We ran r2SCAN on a (110) slab of Sr2Rh (Fm-3m) (terminated by Sr2Rh over Sr2Rh) and found that its work function is 2.79 eV. We ran r2SCAN on a self-trapped hole in Li4Ta3NbO12 (R3) and found that its trapping energy is 0.77 eV, its level above valence band is 2.12 eV, its distortion energy is 1.35 eV and its hopping barrier is 0.15 eV. When a (010) slab of ordered Mg0.5Zn0.5Se (Pmn2_1) (terminated by ZnSe over MgSe) is calculated with r2SCAN+rVV10, the outer atoms move out from slab middle (Zn) is -0.50 Å and the outer atoms move out from slab middle (Se) is 0.14 Å. We ran r2SCAN with HSE06 band edges on tetragonal SrTiO3 (I4/mcm) (remark: By its imaginary polar vibration the perfect crystal would distort at 0 K, and these numbers are for the undistorted form) and found that its p type limit above valence band is 1.07 eV and its n type limit below conduction band is -1.17 eV. When an Al vacancy (VAl) in AlGeP (P3m1) (site at 0 0 0, multiplicity 1, Wyckoff letter a) is calculated with r2SCAN with HSE06 band edges (remark: further charges may be stable), the unpaired electrons (charge +1) is 0.00, the unpaired electrons (charge 0) is 1, the unpaired electrons (charge -1) is 0.00 and the unpaired electrons (charge -3) is 0.00. When a (001) slab of tetragonal Cu3AsS4 (terminated by a half-occupied layer of Cu over 2 S) is calculated with r2SCAN, the surface energy is 0.50 J/m². When P on Cr's site in SrCrO4 (I41/a) is calculated with r2SCAN with HSE06 band edges (remark: further charges may be stable), the unpaired electrons (charge 0) is 1 and the unpaired electrons (charge -1) is 0.00. When Ni/V site exchange in NiV2S4 (C2/m) (charge: 0) is calculated with r2SCAN, the energy to exchange two nearby atoms is 0.28 eV.